{"formula": "ScBaO3 (1 1 0) surface", "sg": "Pm-3m", "case": "terminated by a half-occupied layer of O, with BaScO beneath", "xc": "r2SCAN", "work function [eV]": 5.69}
{"formula": "La3Ba2Si7 (11-20) surface", "sg": "P-62m", "case": "La-terminated, with 2 Si, 2 Si and Ba2Si beneath", "xc": "r2SCAN", "work function [eV]": 2.97}
{"formula": "SnHgSr (10-12) surface", "sg": "P63mc", "case": "Sn-terminated, with Hg and 2 Sr beneath", "xc": "r2SCAN", "work function [eV]": 3.74}
{"formula": "Cu2ZnO4", "sg": "Fd-3m", "case": "(311) surface, ending in O (out of 3 O) over Cu", "xc": "r2SCAN", "work function [eV]": 6.75}
{"formula": "Al3CuPr (1 0 1) surface", "sg": "I4mm", "case": "terminated by a half-occupied layer of Pr, with Al and Cu beneath", "xc": "r2SCAN", "work function [eV]": 3.25}
{"formula": "CuPdCa2 (0 0 1) surface", "sg": "P21/m", "case": "Ca-terminated, with Pd beneath", "xc": "r2SCAN", "work function [eV]": 2.46}
{"formula": "GaMnGe (1 1 1) surface", "sg": "P4/nmm", "case": "GaGe-terminated, with 2 Mn beneath", "xc": "r2SCAN", "work function [eV]": 4.31}
{"formula": "PtNi3Si4 (0 1 1) surface", "sg": "Pm", "case": "terminated by 2 Si, with 2 Ni beneath", "xc": "r2SCAN", "work function [eV]": 4.86}
{"formula": "Pt4Ca2P3 (0 0 1) surface", "sg": "I-4m2", "case": "terminated by a half-occupied layer of Ca, with Pt beneath", "xc": "r2SCAN", "work function [eV]": 3.26}
{"formula": "Lu3SnC", "sg": "Pm-3m", "case": "(111) surface, ending in half a plane of C over Lu3Sn", "xc": "r2SCAN", "work function [eV]": 4.19}
{"formula": "Ti4ZrN (0 0 1) surface", "sg": "C2/c", "case": "Zr-terminated, with Ti beneath", "xc": "r2SCAN", "work function [eV]": 3.11}
{"formula": "AuCu4Tb (1 1 0) surface", "sg": "F-43m", "case": "terminated by a half-occupied layer of Cu, with TbCu2Au beneath", "xc": "r2SCAN", "work function [eV]": 4.16}
{"formula": "Sc5Zr4N10", "sg": "C2/m", "case": "(001) surface, ending in ScN over ScN and N", "xc": "r2SCAN", "work function [eV]": 2.01}
{"formula": "BiFeOTe2", "sg": "P1", "case": "(001) surface, ending in Te over Bi", "xc": "r2SCAN", "work function [eV]": 4.55}
{"formula": "TaW7", "sg": "Im-3m", "case": "(211) surface, ending in TaW3 over 4 W", "xc": "r2SCAN", "work function [eV]": 4.20}
{"formula": "Au4HfY (0 0 1) surface", "sg": "P4/mmm", "case": "Au-terminated, with Y beneath", "xc": "r2SCAN", "work function [eV]": 4.73}
{"formula": "Rh3VTi4 (1 0 0) surface", "sg": "I4/mmm", "case": "Rh3VTi4-terminated, with Rh3VTi4 beneath", "xc": "r2SCAN", "work function [eV]": 4.43}
{"formula": "GaTi3N (1 3 0) surface", "sg": "Cmcm", "case": "Ga-terminated, with 3 Ti beneath", "xc": "r2SCAN", "work function [eV]": 3.96}
{"formula": "Ga8Cu3Mo2 (1 0 0) surface", "sg": "I-43d", "case": "terminated by a half-occupied layer of Cu, with Mo2Cu beneath", "xc": "r2SCAN", "work function [eV]": 4.05}
{"formula": "ordered SrIn0.5Al1.5 (0 1 0) surface", "sg": "Cm", "case": "Sr2InAl3-terminated, with Sr2InAl3 beneath", "xc": "r2SCAN", "work function [eV]": 3.41}
{"formula": "SnCuAg2Se4 (1 0 1) surface", "sg": "I-4", "case": "Se-terminated, with Cu, Se and Sn beneath", "xc": "r2SCAN+rVV10", "work function [eV]": 5.88}
{"formula": "GaMn3N (1 1 1) surface", "sg": "Pm-3m", "case": "Mn3Ga-terminated, with N beneath", "xc": "r2SCAN", "work function [eV]": 4.36}
{"formula": "IrYSr2O6 (0 1 0) surface", "sg": "P21/c", "case": "O-terminated, with O and Sr beneath", "xc": "r2SCAN", "work function [eV]": 4.60}
{"formula": "TmCd3", "sg": "Cmcm", "case": "(001) surface, ending in TmCd3 over TmCd3", "xc": "r2SCAN", "work function [eV]": 3.90}
{"formula": "ZrNb5", "sg": "Cmmm", "case": "(110) surface, ending in half a plane of Zr over Nb", "xc": "r2SCAN", "work function [eV]": 3.72}
{"formula": "Ir5CrMg2B2 (1 1 0) surface", "sg": "P4/mbm", "case": "terminated by a half-occupied layer of Cr, with MgIr2 beneath", "xc": "r2SCAN", "work function [eV]": 4.31}
{"formula": "Ti3Y2Si4 (0 1 0) surface", "sg": "P21/c", "case": "YTi-terminated, with Si beneath", "xc": "r2SCAN", "work function [eV]": 3.03}
{"formula": "ordered In0.5Al0.5Bi (0 0 1) surface", "sg": "I-42d", "case": "InAl-terminated, with 2 Bi beneath", "xc": "r2SCAN+rVV10", "work function [eV]": 4.29}
{"formula": "LaSbTe (1 0 1) surface", "sg": "P4/nmm", "case": "Te-terminated, with Sb beneath", "xc": "r2SCAN+rVV10", "work function [eV]": 4.99}
{"formula": "Y5PTe5", "sg": "C2/m", "case": "(20-1) surface, ending in Y3PTe2 over Y", "xc": "r2SCAN+rVV10", "work function [eV]": 3.14}
{"formula": "Ru2Mg3 (1 1 0) surface", "sg": "P4132", "case": "Mg-terminated, with 2 Mg and 2 Ru beneath", "xc": "r2SCAN", "work function [eV]": 3.87}
{"formula": "C15 Co2Zr (1 1 0) surface", "sg": "Fd-3m", "case": "ZrCo-terminated, with Co beneath", "xc": "r2SCAN", "work function [eV]": 3.66}